formula, theory, remark, dissociation energy at 0 K [eV]
the gas-phase dissociation GeH⁺ → Ge⁺ + H, ωB97M-V//ωB97X-D3(BJ), not checked against measurements, 2.78
gas-phase dissociation InMeI2⁺ → InMeI⁺ + I, ωB97M-V//ωB97X-D3(BJ), not checked against measurements, 0.60